Calculated properties

F4 Tl2 Zn1 (I4/mmm, No. 139), +2% (001) biaxial strain, out-of-plane dimension fixed
functional: GGA-PBEsol
strong optical absorption onset E<sub>onset</sub> at 10 μm⁻¹: 3.888 eV
reflectance at 589 nm: 11.65 %
n(589 nm): 2.036
optical constant k at λ = 589 nm: 0.000
n(193 nm): 1.880
optical constant k at λ = 193 nm: 1.103

N (C2221), at 0.5 GPa
functional: r2SCAN+D3(BJ)
strong optical absorption onset E<sub>onset</sub> at 10 μm⁻¹: 8.376 eV
reflectance at 589 nm: 3.375 %
n(589 nm): 1.450
optical constant k at λ = 589 nm: 0.000
n(193 nm): 1.603
optical constant k at λ = 193 nm: 0.000
experiment: N2 (solid) at ambient pressure: refractive index = 1.22 (at 488 nm, 60 K)